crystal  symmetry  system  method  remark  result  measured
cubic Ca3CdO (calcium cadmium oxide)  Pm-3m  -  r2SCAN  -  DOS within ~0.2 eV of E_F 0.521 states/eV per atom  -
monoclinic CrV2Te4 (chromium vanadium telluride)  C2/m  -  optPBE-vdW  -  DOS within ~0.2 eV of E_F 0.675 states/eV per atom; spin polarisation near the Fermi level 8.65 %; largest on-site spin moment 2.850 Bohr magnetons  -
orthorhombic Mo-Os compound MoOs3  Pmmn  biaxially strained by -0.75% in the (100) plane  r2SCAN  -  DOS within ~0.2 eV of E_F 0.755 states/eV per atom; ΔE vs. the undeformed cell 4.034 meV per atom; direction-averaged in-plane stress σ_ip (positive for tension) -6.098 GPa  -
monoclinic molybdenum oxide dibromide  C2/m  -  LDA  -  DOS within ~0.2 eV of E_F 0.377 states/eV per atom  -
hexagonal La-Pd-Pb compound LaPdPb  P-6m2  -  PBEsol  doubtful  DOS within ~0.2 eV of E_F 0.434 states/eV per atom; ⟨v_F⟩ 4.836 10⁵ m/s  -
tetragonal Nb-Sn compound Nb7Sn  I4/mmm  -  LDA (VWN)  -  DOS within ~0.2 eV of E_F 1.166 states/eV per atom  -
cubic iron platinum  Pm-3m  -  vdW-DF-cx  not the ground state  DOS within ~0.2 eV of E_F 1.400 states/eV per atom; ⟨v_F⟩ 3.145 10⁵ m/s; spin polarisation near the Fermi level -82.02 %; largest on-site spin moment 2.958 Bohr magnetons  FePt (CuAuI type, P4/mmm): ordered moment = 2.8 μB (for Fe, 300 K, ordered, moment parallel to c, neutron diffraction)
tetragonal CrMoN2 (chromium molybdenum nitride)  P4/mmm  pressure: 9 GPa  PBEsol+SOC  -  DOS within ~0.2 eV of E_F 0.716 states/eV per atom; largest on-site spin moment 2.171 Bohr magnetons; largest magnitude of the atomic orbital moment μ_L 0.035 Bohr magnetons  -
tetragonal gallium bismide  I4/m  pressure: 1 GPa  r2SCAN  doubtful  DOS within ~0.2 eV of E_F 0.459 states/eV per atom  -
Nb6GeSb  Pm-3  -  LDA  doubtful: the average over energy may be far from the value at the Fermi level itself, and can even change the other way  DOS within ~0.2 eV of E_F 1.183 states/eV per atom  -
CuIn5  P4/mmm  -  r2SCAN  doubtful  DOS within ~0.2 eV of E_F 0.436 states/eV per atom  -
Fe6Si  R-3m  no spin  PBEsol+SOC  -  DOS within ~0.2 eV of E_F 2.714 states/eV per atom  -
tetragonal Mo-Ni-Ag compound MoNi2Ag  P4/mmm  using the MoNi2Zn cell parameters  LAK  -  DOS within ~0.2 eV of E_F 0.592 states/eV per atom; ⟨v_F⟩ 4.764 10⁵ m/s  -
orthorhombic Pt-Ag-Ni-Al compound PtAgNi2Al4  Amm2  -  r2SCAN  -  DOS within ~0.2 eV of E_F 0.303 states/eV per atom  -
rhombohedral W-Pt-Al compound W2PtAl3  R-3m  using the Ta2PtAl3 cell parameters  PBEsol  -  DOS within ~0.2 eV of E_F 0.479 states/eV per atom  -
orthorhombic V-Rh compound VRh  Cmmm  -0.75% [010] uniaxial strain  vdW-DF3-opt2  -  DOS within ~0.2 eV of E_F 0.783 states/eV per atom; ⟨v_F⟩ 2.726 10⁵ m/s  -
tetragonal Nb-Co-Al compound Nb2Co3Al  P4/mmm  biaxially strained by +3% in the (110) plane  LDA  -  DOS within ~0.2 eV of E_F 0.910 states/eV per atom  -
W3Mo3Ni2  P4mm  +3% shear strain between [001] and [110]  HSE06  -  DOS within ~0.2 eV of E_F 0.626 states/eV per atom; ΔE vs. the undeformed cell 5.295 meV per atom; shear stress τ 4.101 GPa  -
hexagonal hafnium(III) nitride  P63/mmc  -0.75% [0001] uniaxial strain  LDA  -  DOS within ~0.2 eV of E_F 0.256 states/eV per atom  -
Zr8Nb  I4/mmm  -  HISS  -  DOS within ~0.2 eV of E_F 1.300 states/eV per atom  -
tetragonal NbSnAs (niobium tin arsenide)  P4/nmm  -  vdW-DF3-opt1  -  DOS within ~0.2 eV of E_F 0.378 states/eV per atom  -
cubic V-Ru compound VRu3  Pm-3m  -  WC  -  DOS within ~0.2 eV of E_F 1.166 states/eV per atom; ⟨v_F⟩ 4.448 10⁵ m/s  -
tetragonal TiNbO4 (titanium niobium oxide)  I-4m2  using the TiVO4 cell parameters  SCAN  -  DOS within ~0.2 eV of E_F 0.642 states/eV per atom  -
Ni3Sn  P63/mmc  at 8 GPa  PBEsol  -  DOS within ~0.2 eV of E_F 0.544 states/eV per atom  -